First-principles data

MnAlSn (P4/nmm), spins up-down-up-down; r2SCAN meta-GGA (remark: doubtful); energy relative to the parallel start 36.48 meV per Mn atom
Mn2NiZnC (P4/mmm), 120° spin-spiral state; DFT-LDA (remark: doubtful); energy relative to the parallel start 19.95 meV per Mn atom
MnPd5As (P4/mmm), uud state; GGA-PBEsol (remark: doubtful); energy relative to the parallel start 78.94 meV per Mn atom
NbMnNi2 (I4/mmm), 120° spin-spiral state; r2SCAN meta-GGA (remark: doubtful); energy relative to the parallel start 149.2 meV per Mn atom
Ba2MnNiAs2N (P1), 120° spin-spiral state; optB86b-vdW (remark: doubtful: it includes the strain energy of another functional's geometry); energy relative to the parallel start 32.94 meV per Mn atom
MnHgTe2 (R-3m), spins up-up-down-down; SCAN+rVV10 (remark: doubtful); energy relative to the parallel start 103.2 meV per Mn atom
MnSb4Se7 (C2/m), spins up-up-down; DFT-LDA (remark: doubtful); energy relative to the parallel start -15.42 meV per Mn atom
Mn2C (Pnnm), 90° spin-spiral state; r2SCAN meta-GGA (remark: doubtful); energy relative to the parallel start 146.0 meV per Mn atom
Mn3Cu3Se8 (R-3m), spins up-up-down; r2SCAN meta-GGA (remark: doubtful); energy relative to the parallel start 54.76 meV per Mn atom
MnN2Se2 (C2/m), uud state; DFT-LDA (remark: doubtful); energy relative to the parallel start 6.109 meV per Mn atom